We ran DFT-HSE06 on ordered LaAl₀.₅In₀.₅Se₂ (#6) and found that its excess enthalpy over a mechanical mixture of Pmc21 LaInSe₂ and Pmc21 LaAlSe₂ is 8.189 meV/atom.